First-principles data

Ga on top of GaAs (110) was studied in DFT (r2SCAN), where its interface energy per unit area equals 0.67 J/m^2.